Simulation summary

| Formula | Case | Functional | Remark | Log10 of an upper bound on the high-pressure rate constant in s⁻¹ (200 °C) | Log10 of an upper bound on the high-pressure rate constant in s⁻¹ (300 °C) | Log10 of an upper bound on the high-pressure rate constant in s⁻¹ (400 °C) |
|---|---|---|---|---|---|---|
| gas-phase reaction TaO(NMe2)3 → TaO(NMe2)2 + NMe2 | - | a collision-limit estimate on PBE0-D3(BJ) | not checked against measurements | -20.5 | -13.4 | -8.5 |
| gas-phase reaction Cu(nacnac)(NCMe) → Cu(nacnac) + MeCN | NCMe: acetonitrile, nacnac: N,N'-dimethyl-2,4-pentanediiminato | a collision-limit estimate on CCSD(T)//PBE0-D3(BJ) | not checked against measurements | 8.4 | 9.9 | 10.9 |
| gas-phase reaction SbH2(nPr) → SbH2 + nPr | - | a collision-limit estimate on PBE0-D3(BJ) | not checked against measurements | -5.4 | -1.1 | 1.8 |
| gas-phase reaction WMe5 → WMe4 + Me | - | a collision-limit estimate on PBE0-D3(BJ) | not checked against measurements | -0.3 | 2.9 | 5.2 |
| gas-phase reaction TiCl3(NHEt) → TiCl3 + NHEt | - | a collision-limit estimate on CCSD(T)//PBE0-D3(BJ) | not checked against measurements | -17.9 | -11.5 | -7.0 |
| gas-phase reaction Hf(NMe2)3(OH) → Hf(NMe2)3 + OH | - | a collision-limit estimate on r²SCAN-D4//PBE0-D3(BJ) | not checked against measurements | -42.4 | -32.1 | -24.8 |
| the gas-phase reaction TaCl4(NiPr2) → TaCl4 + NiPr2 | - | a collision-limit estimate on ωB97M-V//PBE0-D3(BJ) | not checked against measurements | -12.6 | -6.9 | -2.9 |
| gas-phase reaction Zr(NH2)(NMe2)3 → Zr(NMe2)3 + NH2 | - | a collision-limit estimate on r²SCAN-D4//PBE0-D3(BJ) | not checked against measurements | -26.3 | -18.7 | -13.4 |
| the gas-phase reaction ZnH(nPr) → ZnH + nPr | - | a collision-limit estimate on ωB97M-V//PBE0-D3(BJ) | not checked against measurements | -13.4 | -7.9 | -4.0 |
| gas-phase reaction AlMe3 → AlMe2 + Me | - | a collision-limit estimate on PBE0-D3(BJ) | not checked against measurements | -18.6 | -12.2 | -7.7 |
| gas-phase reaction ZrH(NMe2)3 → Zr(NMe2)3 + H | - | a collision-limit estimate on r²SCAN-D4//PBE0-D3(BJ) | not checked against measurements | -17.8 | -11.8 | -7.6 |
| the gas-phase reaction Mo(NtBu)2(OtBu)2 → Mo(NtBu)2(OtBu) + OtBu | - | a collision-limit estimate on ωB97M-V//PBE0-D3(BJ) | not checked against measurements | -20.7 | -13.2 | -8.0 |
| gas-phase reaction AlF3(thf) → AlF3 + THF | thf: tetrahydrofuran | a collision-limit estimate on CCSD(T)//PBE0-D3(BJ) | not checked against measurements | -0.1 | 3.0 | 5.2 |
| gas-phase reaction [Cd(OtBu)2]2 → 2 Cd(OtBu)2 | - | a collision-limit estimate on ωB97M-V//PBE0-D3(BJ) | not checked against measurements | 1.2 | 4.6 | 7.0 |
| the gas-phase reaction [La(NH2)3]2 → 2 La(NH2)3 | - | a collision-limit estimate on CCSD(T)//PBE0-D3(BJ) | not checked against measurements | -8.4 | -3.6 | -0.2 |
| gas-phase reaction ZrCl3(OiPr) → ZrCl2(OiPr) + Cl | - | a collision-limit estimate on r²SCAN-D4//PBE0-D3(BJ) | not checked against measurements | -36.9 | -27.5 | -20.9 |